First-principles data

We ran PET-OMAD-S (machine-learned potential) on C3Si7 (Imm2) and found that its GH is 85.28 GPa, its Young's modulus (Voigt–Reuss–Hill average) is 212.2 GPa, its largest normal-mode wavenumber at the simulation cell's Brillouin-zone center is 829.4 cm⁻¹, its isotropic Poisson ratio (VRH) is 0.244, its calculated Vickers hardness (empirical relation) is 12.88 GPa and its speed of sound (longitudinal, polycrystalline) is 9.397 km s⁻¹.

We ran MACE-MPA-0 (machine-learned potential) on Mg3ZnSi4N8 (P1) and found that its GH is 104.1 GPa, its Young's modulus (Voigt–Reuss–Hill average) is 259.3 GPa, its largest normal-mode wavenumber at the simulation cell's Brillouin-zone center is 911.4 cm⁻¹, its mixing energy relative to ZnSiN₂ and MgSiN₂ in the Pna21 structure is -3.323 meV/atom, its isotropic Poisson ratio (VRH) is 0.246 and its speed of sound (longitudinal, polycrystalline) is 9.415 km s⁻¹.

We ran PET-MAD-S 1.6 (machine-learned potential) on Ga₃Te₄ (Fd3̄m) and found that its GH is 13.26 GPa, its Young's modulus (Voigt–Reuss–Hill average) is 36.29 GPa, its elastic tensor component C11 is 52.35 GPa, its elastic tensor component C12 is 42.65 GPa, its elastic tensor component C44 is 25.28 GPa and its isotropic Poisson ratio (VRH) is 0.368.

We ran DFT (PBEsol) on VAlC₂ (P6₃mc) and found that its GH is 61.44 GPa, its Young's modulus (Voigt–Reuss–Hill average) is 164.1 GPa, its elastic tensor component C11 is 293.4 GPa, its elastic tensor component C12 is 174.5 GPa and its elastic tensor component C13 is 115.4 GPa.

When CaSrAsBr (P4/mmm) is calculated with DFT (PBEsol) (remark: doubtful), the GH is 23.41 GPa, the Young's modulus (Voigt–Reuss–Hill average) is 58.92 GPa, the elastic tensor component C11 is 67.79 GPa, the elastic tensor component C12 is 38.09 GPa, the elastic tensor component C13 is 10.05 GPa and the elastic tensor component C33 is 115.4 GPa.

We ran PET-OMat-S (machine-learned potential) on Al6CoNi2 (P-31m) and found that its GH is 43.56 GPa, its Young's modulus (Voigt–Reuss–Hill average) is 116.0 GPa, its largest normal-mode wavenumber at the simulation cell's Brillouin-zone center is 349.1 cm⁻¹, its mixing energy relative to Al₂Ni and Al₂Co in the P3̄m1 structure is 9.081 meV/atom, its isotropic Poisson ratio (VRH) is 0.332 and its speed of sound (longitudinal, polycrystalline) is 6.180 km s⁻¹.

We ran rVV10 on Te5Se (C2) and found that its GH is 15.41 GPa, its Young's modulus (Voigt–Reuss–Hill average) is 38.97 GPa, its alloy formation energy referenced to the P3121 phases of tellurium and selenium is -2.084 meV/atom, its isotropic Poisson ratio (VRH) is 0.264, its speed of sound (longitudinal, polycrystalline) is 2.873 km s⁻¹ and its aggregate shear-wave velocity VS is 1.626 km s⁻¹.

We ran PET-OMAD-S (machine-learned potential) on Sc4AlN5 (I4/m) and found that its GH is 158.0 GPa, its Young's modulus (Voigt–Reuss–Hill average) is 378.7 GPa, its elastic tensor component C11 is 413.6 GPa, its elastic tensor component C12 is 113.6 GPa, its elastic tensor component C13 is 106.6 GPa and its elastic tensor component C33 is 400.9 GPa.

We ran Stillinger-Weber (force field) on Zn₃SSeTe (P3m1) and found that its GH is 36.49 GPa, its Young's modulus (Voigt–Reuss–Hill average) is 96.60 GPa, its elastic tensor component C11 is 163.2 GPa, its elastic tensor component C12 is 77.50 GPa, its elastic tensor component C13 is 56.72 GPa and its elastic tensor component C33 is 126.1 GPa.

When Zn₂Co₃ (P3m1) is calculated with PET-OMat-S (machine-learned potential), the GH is 59.94 GPa, the Young's modulus (Voigt–Reuss–Hill average) is 156.7 GPa, the elastic tensor component C11 is 222.8 GPa, the elastic tensor component C12 is 110.6 GPa, the elastic tensor component C13 is 82.13 GPa and the elastic tensor component C33 is 224.2 GPa.

We ran PET-MAD-S 1.6 (machine-learned potential) on NaTlGa2Te4 (I422) and found that its GH is 13.03 GPa, its Young's modulus (Voigt–Reuss–Hill average) is 33.08 GPa, its largest normal-mode wavenumber at the simulation cell's Brillouin-zone center is 229.3 cm⁻¹, its mixing energy relative to TlGaTe₂ and NaGaTe₂ in the I4/mcm structure is 2.563 meV/atom, its isotropic Poisson ratio (VRH) is 0.270 and its speed of sound (longitudinal, polycrystalline) is 2.627 km s⁻¹.

When NaLi3Cr2O8 (C2/m) is calculated with PET-OMAD-S (machine-learned potential), the GH is 21.68 GPa, the Young's modulus (Voigt–Reuss–Hill average) is 56.67 GPa, the largest normal-mode wavenumber at the simulation cell's Brillouin-zone center is 950.3 cm⁻¹ and the mixing energy relative to Na₂CrO₄ and Li₂CrO₄ in the Cmcm structure is 2.611 meV/atom.